Simulation summary

## Y2Au2Si3 (P21/m)
r2SCAN results
a-axis lattice constant: 4.281 Å
cell length b: 6.892 Å
c-axis lattice parameter: 9.283 Å

## monoclinic Y$_{4}$CuSeS$_{2}$ (P2/m), scandium substitutional on yttrium (Sc$_{\mathrm{Y}}$) (next to 2 Cu, 3 S and 1 Se), 1 of 16 replaced
rev-vdW-DF2 results
remark: doubtful: it includes the strain energy of another functional's geometry
substitutional energy: 0.41 eV

## tetragonal Y$_{2}$MnAsO$_{8}$(100) (I-4m2), 7.1 Å thick film
PBEsol results
maximum local spin moment: 1.415 Bohr magnetons

## Ba2Pt5Au5 (Pmmm), Hg substituting for Au (next to 2 Au and 4 Pt), 10% Hg
r2SCAN results
doped-site bond distance d$_{avg}$, averaged over the 6 nearest neighbours: 2.793 Å
relative variation of the volume per atom: 0.734 %

## NbRuRhAl (P4mm), (110) surface, 8.5 Å film
r2SCAN results
surface energy: 2.19 J/m²

## orthorhombic TaPt(001) (Pmma), 19.9 Å thick film
PBEsol results
work function: 4.21 eV

## monoclinic Ta$_{2}$CrFe$_{2}$Ru (C2/m)
PBEsol results
average distance d$_{avg}$ from Fe to the 12 nearest atoms: 2.629 Å
average distance d$_{avg}$ from Ru to the 12 nearest atoms: 2.633 Å

## Mg$_{2}$Ni$_{3}$Si Laves phase, neutral nickel-on-silicon antisite (Ni$_{\mathrm{Si}}$), 24-site supercell
r2SCAN results
mean outward NN displacement Δr around the defect: 0.051 Å
maximum host-atom displacement Δr$_{max}$: 0.082 Å

## tetragonal Fe$_{3}$ZnAl$_{4}$ (P4/mmm)
OFR2 results
remark: doubtful
density of electronic states g(E) within roughly 0.4 eV on either side of the Fermi level: 0.643 states/eV per atom
electron spin polarization in an energy window around E$_{F}$: 4.73 %
maximum local spin moment: 2.076 Bohr magnetons

## orthorhombic Ca$_{2}$SnTe$_{3}$ (Immm)
PBEsol results
mean atomic volume: 31.4 Å³/atom

## monoclinic Mg$_{2}$RhCoSb$_{2}$ (C2/c), bismuth substitutional on antimony (Bi$_{\mathrm{Sb}}$), 1 of 8 replaced
r2SCAN results
a-axis lattice constant: 8.587 Å
cell length b: 12.43 Å
c-axis lattice parameter: 6.034 Å
doped-site bond distance d$_{avg}$, averaged over the 10 nearest neighbours: 2.958 Å
relative variation of the volume per atom: 0.854 %

## monoclinic Hf$_{3}$CoSi$_{3}$ (C2/m), aluminum substitutional on silicon (Al$_{\mathrm{Si}}$) (next to 3 Co, 5 Hf and 1 Si), 1 of 18 replaced
PBEsol results
density of electronic states g(E) within roughly 0.4 eV on either side of the Fermi level: 0.519 states/eV per atom